DFT results

We ran WC on monoclinic GePbS3SeSn2 (Pm, monoclinic) (remark: doubtful: it includes the strain energy of another functional's geometry) and found that its formation energy referenced to the Pm phases of Pb2Sn2S3Se and Ge2Sn2S3Se is 16.97 meV per atom.